First-principles data

- NiAl in No. 221, in tension along [100], other stresses relaxed: r2SCAN strain energy (at 30% tensile strain) 181.2 meV/atom, strain energy (at 32.5% tensile strain) 213.3 meV/atom, strain energy (at 35% tensile strain) 250.4 meV/atom, strain energy (at 37.5% tensile strain) 292.2 meV/atom
- CeO₂ in No. 225, fluorite-type structure, in shear on (001) along [110], other stresses relaxed: r2SCAN (remark: past the first instability in r2SCAN) strain energy (at 24.5% shear strain) 121.6 meV/atom, strain energy (at 28% shear strain) 152.3 meV/atom, strain energy (at 29.8% shear strain) 168.0 meV/atom, strain energy (at 31.5% shear strain) 182.9 meV/atom, strain energy (at 35% shear strain) 211.7 meV/atom
- AlN in No. 186, ordered alloy formed by replacing 1 out of every 8 N atoms with S, wurtzite structure, neutral Al8N7S cell of symmetry P3m1, in shear on (10-10) along [-12-10], other stresses relaxed: r2SCAN (remark: run without spin, though a magnetic state lies lower at the highest stress) strain energy (at 1.4% shear strain) 0.8 meV/atom, strain energy (at 3.5% shear strain) 5.1 meV/atom, strain energy (at 7% shear strain) 20.1 meV/atom, strain energy (at 10.5% shear strain) 44.3 meV/atom, strain energy (at 14% shear strain) 76.5 meV/atom, strain energy (at 17.5% shear strain) 115.1 meV/atom
- SiC in No. 186, 4H polytype, in compression along [0001], other stresses relaxed: r2SCAN strain energy (at 21.5% compressive strain) 888.7 meV/atom, strain energy (at 22% compressive strain) 924.1 meV/atom
- NbAl3 in I4/mmm, D022 structure, in tension along [110], other stresses relaxed: r2SCAN strain energy (at 15% tensile strain) 230.6 meV/atom, strain energy (at 17.5% tensile strain) 292.4 meV/atom, strain energy (at 20% tensile strain) 355.6 meV/atom, strain energy (at 22.5% tensile strain) 418.1 meV/atom, strain energy (at 25% tensile strain) 476.7 meV/atom
- LiTaO₃ in No. 161, LiNbO3-type structure, in shear on (0001) along [-1100], other stresses relaxed: r2SCAN strain energy (at 1.4% shear strain) 0.6 meV/atom, strain energy (at 3.5% shear strain) 4.1 meV/atom, strain energy (at 7% shear strain) 16.4 meV/atom, strain energy (at 10.5% shear strain) 36.6 meV/atom, strain energy (at 14% shear strain) 63.1 meV/atom
- ZnO in No. 186, wurtzite structure, in shear on (10-11) along [-12-10], other stresses relaxed: r2SCAN strain energy (at 1.4% shear strain) 0.3 meV/atom, strain energy (at 3.5% shear strain) 1.8 meV/atom, strain energy (at 7% shear strain) 7.3 meV/atom, strain energy (at 10.5% shear strain) 16.1 meV/atom, strain energy (at 14% shear strain) 28.4 meV/atom, strain energy (at 17.5% shear strain) 43.7 meV/atom
- Ta in No. 229, in uniaxial strain normal to (100), lateral lattice held: r2SCAN (remark: past the first instability in r2SCAN) strain energy (at 39% tensile strain) 1113.7 meV/atom, strain energy (at 42% tensile strain) 1230.6 meV/atom, strain energy (at 45% tensile strain) 1349.2 meV/atom, strain energy (at 48% tensile strain) 1469.3 meV/atom, strain energy (at 51% tensile strain) 1590.1 meV/atom, strain energy (at 54% tensile strain) 1710.7 meV/atom
- Ga₂O₃ in No. 12, β-gallia-type structure, axes b < c < a, β = 104°, in shear on (100) along [001], other stresses relaxed: r2SCAN strain energy (at 1.4% shear strain) 0.6 meV/atom, strain energy (at 3.5% shear strain) 3.4 meV/atom, strain energy (at 7% shear strain) 13.7 meV/atom, strain energy (at 10.5% shear strain) 30.9 meV/atom, strain energy (at 14% shear strain) 55.0 meV/atom, strain energy (at 17.5% shear strain) 85.6 meV/atom
- ZrO₂ in No. 137, tetragonal structure, in tension along [001], other stresses relaxed: r2SCAN (remark: past the first instability in r2SCAN) strain energy (at 5% tensile strain) 20.8 meV/atom, strain energy (at 7.5% tensile strain) 42.6 meV/atom, strain energy (at 10% tensile strain) 69.0 meV/atom, strain energy (at 12.5% tensile strain) 98.3 meV/atom, strain energy (at 15% tensile strain) 129.0 meV/atom, strain energy (at 17.5% tensile strain) 160.1 meV/atom
- Ir in No. 225, in shear on (111) along [11-2], other stresses relaxed: r2SCAN (remark: past the first instability in r2SCAN) strain energy (at 12.2% shear strain) 122.0 meV/atom, strain energy (at 14% shear strain) 152.5 meV/atom, strain energy (at 15% shear strain) 170.7 meV/atom, strain energy (at 17.5% shear strain) 213.8 meV/atom
- RuAl in No. 221, in shear on (001) along [100], other stresses relaxed: r2SCAN (remark: past the first instability in r2SCAN) strain energy (at 17.5% shear strain) 158.3 meV/atom, strain energy (at 21% shear strain) 220.1 meV/atom, strain energy (at 24.5% shear strain) 288.4 meV/atom, strain energy (at 28% shear strain) 360.7 meV/atom, strain energy (at 31.5% shear strain) 434.2 meV/atom
- TiN in No. 225, in shear on (110) along [001], other stresses relaxed: r2SCAN (remark: past the first instability in r2SCAN) strain energy (at 31.5% shear strain) 548.1 meV/atom, strain energy (at 35% shear strain) 680.1 meV/atom, strain energy (at 38.5% shear strain) 830.0 meV/atom, strain energy (at 42% shear strain) 993.5 meV/atom, strain energy (at 45.5% shear strain) 1143.0 meV/atom
- GaN in P63mc, ordered alloy with Sc on 1 of 6 Ga sites, wurtzite structure, neutral Ga5ScN6 cell of symmetry P31m, in tension along [0001], other stresses relaxed: r2SCAN strain energy (at 13.9% tensile strain) 174.3 meV/atom, strain energy (at 14.5% tensile strain) 186.8 meV/atom, strain energy (at 15% tensile strain) 196.8 meV/atom, strain energy (at 15.3% tensile strain) 203.2 meV/atom, strain energy (at 15.6% tensile strain) 209.6 meV/atom, strain energy (at 16.2% tensile strain) 221.8 meV/atom
- Al₃Sc in No. 221, L12 structure, in tension along [110], other stresses relaxed: r2SCAN strain energy (at 15% tensile strain) 118.5 meV/atom, strain energy (at 17.5% tensile strain) 145.8 meV/atom, strain energy (at 20% tensile strain) 172.9 meV/atom, strain energy (at 22.5% tensile strain) 193.5 meV/atom
- Al in Fm-3m, in compression along [110], other stresses relaxed: r2SCAN (remark: past the first instability in r2SCAN) strain energy (at 14% compressive strain) 220.5 meV/atom, strain energy (at 16% compressive strain) 317.9 meV/atom, strain energy (at 18% compressive strain) 443.4 meV/atom, strain energy (at 20% compressive strain) 602.7 meV/atom, strain energy (at 22% compressive strain) 802.4 meV/atom, strain energy (at 24% compressive strain) 1050.3 meV/atom